First-principles data

## HfCl4 (space group P-1), neutral Cl vacancy (2-fold site), 30-atom cell, Cl-rich
LDA results
remark: doubtful: it includes the strain energy of another functional's geometry
defect formation enthalpy ΔH$_f$: 4.8 eV

## Al$_2$GaInN$_4$ (space group Pm), neutral In-site vacancy (VIn), 32-atom supercell, referenced to the pure elements
PBEsol results
defect formation enthalpy ΔH$_f$: 5.9 eV

## AlGa$_5$As$_6$ (space group P3m1), neutral As-on-Ga antisite (AsGa) (site 4 of 5), 36-atom supercell, referenced to the pure elements
MACE-MPA-0 (machine-learned potential) results
defect formation enthalpy ΔH$_f$: 1.6 eV

## R8 Si, neutral Si vacancy (VSi) (site 1 of 2), 32-atom supercell, referenced to the pure elements
CHGNet 0.3.0 (machine-learned potential) results
defect formation enthalpy ΔH$_f$: 0.9 eV